Calculated properties

MoI₂(ads) → MoI(ads) + I(ads) on Mo(110) at a N precoverage of 10.7 nm⁻², 1.12 nm² cell by r2SCAN+rVV10//rev-vdW-DF2 (remark: the same calculation in rev-vdW-DF2 missed its lab check on clean surfaces' barriers; the surface itself rearranges; the layer has a lower arrangement that the search missed; the barrier may be too high, as the path starts above the reactants' lowest state; the layer rearranges into a higher form than its reference, and a lower one may exist) -> activation barrier relative to the adsorbed reactant 1.40 eV
reaction Rh(acac)3* → Rh(CH3C(O)CHC(CH2)O)(acac)2* + H* on Rh(111) precovered with 23.5 B per nm², 1.57 nm² cell, acac: acetylacetonate by optB88-vdW//rev-vdW-DF2 (remark: the same calculation in rev-vdW-DF2 missed its lab check on clean surfaces' barriers; the surface itself rearranges; the layer has a lower arrangement that the search missed; the search may have missed a lower arrangement of the layer) -> activation barrier relative to the adsorbed reactant 0.91 eV
the reaction cyclo[CCH2CHCHCHCHCHCH]* → cyclo[CCH2CCHCHCHCHCH]* + H* on Si-terminated PtSi(011) (axes b < a < c) by optB88-vdW//rev-vdW-DF2 (remark: the same calculation in rev-vdW-DF2 missed its lab check) -> activation barrier relative to the adsorbed reactant 1.61 eV
reaction SiOCH(CH3)2* → CH3CH(CH3)O* + Si* on Si-terminated C54-TiSi2(111) by RPBE//rev-vdW-DF2 -> activation barrier relative to the adsorbed reactant 0.88 eV